First-principles data

Formula & Space group & Theory & Result \\
\hline
KOsSbO6 & Imma & DFT (r2SCAN) & nearest neighbours (Os–O) 1.90 Å; nearest neighbours (Sb–O) 1.96 Å; nearest neighbours (K–O) 2.95 Å \\
Sc8CSe4S3 & R-3m & DFT (r2SCAN) & resistivity times mean free path along worst axis 38.4 ×10⁻¹⁶ Ω m² \\
Na2AgMgBr5 & Cmc21 & r²SCAN with spin–orbit coupling & valence spin splitting 0.00 meV; valence spin splitting coefficient α 0.12 eV Å; conduction spin splitting 0.00 meV \\
C5H9LiO2 & P21/c & hybrid DFT (HSE06) & computed band gap 7.08 eV \\
C6H5Br3Se & C2/c & r²SCAN with spin–orbit coupling & valence spin splitting 0.00 meV; valence spin splitting coefficient α 0.00 eV Å; conduction spin splitting 0.00 meV; conduction spin splitting coefficient α 0.00 eV Å \\
YIrIn2 & Cmcm & DFT (r2SCAN) & unscreened plasma energy of free electrons 4.28 eV; least unscreened plasma energy over polarisations 3.81 eV; lowest plasmon 12.71 eV; sunlight absorbed by an opaque piece 45 %; daylight through a 10 nm film 26 %; width of hyperbolic range 0.00 eV \\
CsAg2ZrCl8 & P-1 & r²SCAN+rVV10 & volume 27.0 Å³ per atom \\
CaLuF5 & C2/c & DFT (r2SCAN) & electron density of states mass 0.72 m_e; effective density of conduction states at 300 K 1.5e+19 per cm³; distance to the next conduction band 0.70 eV; hole mass 23 m_e; hole density of states mass 21 m_e; effective density of valence states at 300 K 2.4e+21 per cm³ \\
BaPd2GaAl2 & Cmcm & DFT (r2SCAN) & electrons per atom (filled shells, Ba 5p) 5.9; band centre from the Fermi level (filled shells, Ba 5p) -13.75 eV; electrons per atom (filled shells, Pd 4d) 9.3; band centre from the Fermi level (filled shells, Pd 4d) -3.72 eV; electrons per atom (filled shells, Ga 4s) 1.1; band centre from the Fermi level (filled shells, Ga 4s) -6.78 eV \\
Rh2CuGa & Fm-3m & DFT (r2SCAN) & electrons per atom (filled shells, Rh 4d) 8.4; band centre from the Fermi level (filled shells, Rh 4d) -2.31 eV; electrons per atom (filled shells, Cu 3d) 9.7; band centre from the Fermi level (filled shells, Cu 3d) -2.44 eV; electrons per atom (filled shells, Ga 4s) 1.2; band centre from the Fermi level (filled shells, Ga 4s) -7.07 eV \\
SrFeO3 & P21/m & r²SCAN+U shifted to the HSE06 gap & refractive index at 589 nm (at 11° from c) 2.01; refractive index at 589 nm (along b) 2.90; refractive index at 589 nm (at 32° from a) 2.49 \\
YbPb2P2 & R-3m & r²SCAN+rVV10 & nearest neighbours (Pb–P) 2.77 Å; nearest neighbours (Yb–P) 2.85 Å \\